a-TiSi2O6, one CO2 molecule, most stable site in a single supercell, center 3.13 Å from the nearest unperturbed host atom, shortest guest–host distance d(O–Ti) = 2.54 Å, static by r²SCAN+rVV10 (remark: a learned potential made the glass; for the intact gas, which may also react with the glass) => 7th highest harmonic frequency of the guest (host atoms fixed) 80 1/cm, 8th highest harmonic frequency of the guest (host atoms fixed) 80 1/cm, 9th highest harmonic frequency of the guest (host atoms fixed) 60 1/cm